With r²SCAN+U, we obtain for K$_{2}$UBrCl$_{6}$ in P1 a centre of gravity of the occupied Br 4p states with respect to the top of the valence band of -0.25 eV, an occupation n_3p per Cl atom of 5.3 and a centre of gravity of the occupied Cl 3p states with respect to the top of the valence band of -2.90 eV.